rev-vdW-DF2 on r2SCAN+rVV10 geometries run on amorphous SiO2 of ordinary density, built by bond switching, one CO molecule (remark: not checked against measurements; the glass is a bond-switching model) finished: median permeation barrier over 5 cells (highest point on the lowest-barrier path through the glass, relative to the free gas) = 0.76 eV, median migration energy Em of 5 model cells (deepest site to the peak of the lowest-barrier path across the glass) = 0.99 eV
r2SCAN+rVV10 run on amorphous Si4O5N2, one triplet O2 molecule, at one cell's bottleneck, in a ring of 8 Si, 3 N and 5 O atoms, centred 1.96 Å from the nearest atom of the undisturbed glass, closest contact O to O 2.42 Å (remark: not checked against measurements; a learned potential made the glass; the search can miss sites where the gas takes an electron or reacts) finished: permeation activation energy EP (maximum along the most favorable pathway through the glass, measured from the free gas) = 0.76 eV, overall diffusion barrier along the optimal minimum-energy path (MEP) through the glass, referenced to the lowest-energy site = 0.99 eV, zero-point energy correction to the permeation barrier = 0.05 eV
r2SCAN on r2SCAN+rVV10 geometries run on H-containing amorphous SiBCN (8 at.% H, simulated as Si28B24N54C8H10), one H2O molecule, diffusion bottleneck in a single cell, its center 1.7 Å from the closest atom of the guest-free glass, closest contact d(O–B) = 1.63 Å (remark: not checked against measurements; the glass is a bond-switching model; for the intact gas, which may also react with the glass; the gas only turns or shifts at the saddle) finished: permeation activation energy EP (maximum along the most favorable pathway through the glass, measured from the free gas) = 0.41 eV, overall diffusion barrier along the optimal minimum-energy path (MEP) through the glass, referenced to the lowest-energy site = 1.42 eV
rev-vdW-DF2 on r2SCAN+rVV10 geometries run on amorphous SiCN:H with a hydrogen content of 21 at.% (simulation cell Si46N32C26H28), one Ar atom, at the bottleneck of one simulation cell, in a ring of 8 Si, 4 C and 4 N atoms, centered 1.57 Å from the nearest atom of the unperturbed glass, shortest contact Ar–H 2.12 Å (remark: not checked against measurements; the glass is a bond-switching model) finished: permeation activation energy EP (maximum along the most favorable pathway through the glass, measured from the free gas) = 2.10 eV, overall diffusion barrier along the optimal minimum-energy path (MEP) through the glass, referenced to the lowest-energy site = 2.38 eV
r2SCAN on r2SCAN+rVV10 geometries run on borophosphosilicate glass (BPSG) with 3 B and 2 P atoms per 14 Si atoms (Si28B6P4O75 cell), one Xe atom, closest guest–host pair Xe···O at 2.87 Å, in one cell's bottleneck, bounded by a ring of 5 Si, 2 P and 7 O and centred 0.87 Å from the nearest atom of the glass without the guest (remark: not checked against measurements; the glass is a bond-switching model; bonds of the glass change; counted from a lower form of the glass) finished: permeation activation energy EP (maximum along the most favorable pathway through the glass, measured from the free gas) = 2.39 eV, overall diffusion barrier along the optimal minimum-energy path (MEP) through the glass, referenced to the lowest-energy site = 2.20 eV
rev-vdW-DF2 on r2SCAN+rVV10 geometries run on organosilicate glass (SiCOH) with one methyl group to three Si (modelled as Si30C10O55H30), one NH3 molecule (remark: not checked against measurements; the glass is a bond-switching model; in some cells what the saddle joins is unconfirmed, or a lower path may be missing, or the top is approximate, as no saddle converged) finished: median permeation barrier over 5 cells (highest point on the lowest-barrier path through the glass, relative to the free gas) = 0.36 eV, median migration energy Em of 5 model cells (deepest site to the peak of the lowest-barrier path across the glass) = 0.80 eV
rev-vdW-DF2 on r2SCAN+rVV10 geometries run on porous OSG (SiCOH) with CH3/Si = 2/3 (Si27C18O45H54 cell), one Ar atom, diffusion bottleneck in a single cell, its center 2.87 Å from the closest atom of the guest-free glass, closest contact d(Ar–H) = 2.98 Å (remark: not checked against measurements; the glass is a bond-switching model; the top is approximate, as no saddle converged) finished: permeation activation energy EP (maximum along the most favorable pathway through the glass, measured from the free gas) = -0.10 eV, overall diffusion barrier along the optimal minimum-energy path (MEP) through the glass, referenced to the lowest-energy site = 0.06 eV
PBE0-D3(BJ) on r2SCAN+rVV10 geometries run on hydrogenated amorphous carbon (a-C:H, 36 at.% H, C96H54 cell), one Ar atom, passing through the 24-membered carbon ring at one cell's bottleneck, centered 1.72 Å from the nearest atom of the glass before gas insertion, closest approach Ar to H 2.09 Å (remark: not checked against measurements; the glass is a bond-switching model) finished: permeation activation energy EP (maximum along the most favorable pathway through the glass, measured from the free gas) = 1.54 eV, overall diffusion barrier along the optimal minimum-energy path (MEP) through the glass, referenced to the lowest-energy site = 1.75 eV